β-Si3N4(0001) with 6.0 NH2 and 6.0 NH per nm², reaction N-H* + Nb(OEt)5 → N-Nb(OEt)4* + EtOH (first ligand exchange), 1.50 nm² cell / r2SCAN+rVV10 / TS bond length of the new H-O bond: 1.17 angstrom / TS bond length of the new Nb-N bond: 2.18 angstrom / saddle-point distance R(N···H) of the bond broken in the reaction: 1.34 angstrom / saddle-point distance R(Nb···O) of the bond broken in the reaction: 2.27 angstrom / lower bound for the imaginary frequency ν‡ at the saddle point: 854 1/cm